Calculated properties

H-terminated Si(001)-(2×1) except at the reaction site, reaction PH2C(CH3)3(g) → PHC(CH3)3* + H* (dissociative adsorption) at the two atoms of one dimer (bare Si and bare Si), 2.36 nm² surface cell
functional: HSE06-D3(BJ)//r2SCAN+rVV10 with a ωB97M-V cluster correction
remark: r2SCAN+rVV10 missed its lab check on barriers
forward reaction barrier from the adsorbed state: 0.90 eV
apparent barrier referenced to separated reactants: -0.76 eV
reverse barrier height Eb,rev: 1.94 eV